Within DFT (PBEsol), the perovskite modification of BaZrO₃ ((001) film at -2% biaxial strain, space group I4/mcm) (remark: not checked against measurements) is found to have a computed E_gap of 3.30 eV.
rutile-type TiO₂ with 2 substitutional Sc on the Ti sublattice and 1 vacancy on the O sublattice per 8-formula-unit cell (lowest arrangement found, (001) film at +2% biaxial strain, space group Imm2) was studied in HSE06 on r2SCAN+rVV10 geometries (remark: not checked against measurements), where its computed E_gap equals 3.93 eV.
Within HSE06 on r2SCAN+rVV10 geometries, Zn/Hf co-doped rocksalt AlN with 8.33% Zn and 8.33% Hf on the cation sites (stress-free, one quasi-random Al40Zn4Hf4N48 cell) (remark: this method missed its lab check) is found to have a computed E_gap (counting any defect levels) of 3.44 eV.
perovskite SrHfO3 with 1 Ga for Hf and 1 Ta for Hf in 8 formula units (lowest arrangement found, stress-free, space group P-1) was studied in HSE06 on r2SCAN+rVV10 geometries (remark: not checked against measurements), where its computed E_gap equals 5.06 eV.
Within DFT-LDA, zinc blende AlN co-doped with 16.7% Mg and 16.7% Zr on the cation sites (stress-free, one quasi-random Al32Mg8Zr8N48 cell) (remark: the same calculation in HSE06 missed its lab check) is found to have a computed E_gap (counting any defect levels) of 2.07 eV.
Within r2SCAN+rVV10, AlN, layered hexagonal, buckling suppressed by constraint, cation-site dopants Mg (12.5%) and Sn (12.5%) (stress-free, one quasi-random Al36Mg6Sn6N48 cell) (remark: the same calculation in HSE06 missed its lab check) is found to have a computed E_gap (counting any defect levels) of 2.21 eV.
Hf₀.₅Zr₀.₅O₂ in the polar orthorhombic Pca2_1 phase (clamped to the polar phase's (001) plane at 0% biaxial strain, in its own lowest orientation, one quasi-random Hf16Zr16O64 cell) was studied in HSE06 on r2SCAN+rVV10 geometries (remark: not checked against measurements), where its computed E_gap equals 5.72 eV.
Within HSE06 on r2SCAN+rVV10 geometries, layered hexagonal (held flat) GaN with Mg on 12.5% of the cation sites and Hf on 12.5% of the cation sites (stress-free, one quasi-random Ga36Mg6Hf6N48 cell) (remark: this method missed its lab check) is found to have a computed E_gap (counting any defect levels) of 2.50 eV.